## Pt3Si4Zr2(110) surface [Cmce], 7.6 Å film
r2SCAN results
average DOS within approximately ±0.2 eV of the Fermi level: 0.364 states/eV per atom

## niobium diselenide (NbSe2) [P63/mmc], Re dopant on a Nb site (site 1 of 2), 1 in 12
r2SCAN+SOC results
remark: doubtful: a reported test of magnetic order or of stability may not show what is said of it
average DOS within approximately ±0.4 eV of the Fermi level: 0.549 states/eV per atom

## CN3Ti2V2(11-20) surface [R-3m], 5.9 Å film
HSE06 results
average DOS within approximately ±0.2 eV of the Fermi level: 0.302 states/eV per atom

## CoMnRuSi(110) surface [F-43m], 8.1 Å film
r2SCAN results
magnetization M: 1.1 μB/atom